First-principles data

Si(111), with one H on each top Si atom, then modified (H replaced by F: 7.8 per nm²), recoil ejection of SiF from the surface, kick along the outward normal to the group SiF as a whole, which has 3 Si-Si bonds to the surface and whose Si lies 1.61 Å below the highest atom, 1.15 nm² cell at 0 K, one trajectory after a recoil of 7.607 eV by r2SCAN molecular dynamics -> vertical displacement of SiF at 9.45 fs 0.52 Å, vertical displacement of SiF at 20.08 fs 1.03 Å, vertical displacement of SiF at 33.8 fs 1.54 Å, vertical displacement of SiF at 50.38 fs 2.03 Å, vertical displacement of SiF at 68.99 fs 2.52 Å, vertical displacement of SiF at 91.88 fs 3.04 Å